Computed values

According to ωB97M-V//ωB97X-D3(BJ), the gas-phase dissociative ionization e⁻ + Hf(NHMe)(NMe2)3 → Hf(NHMe)(NMe2)2⁺ + NMe2 + 2 e⁻ (remark: not checked against measurements) has a thermochemical threshold energy at 0 K of 9.42 eV.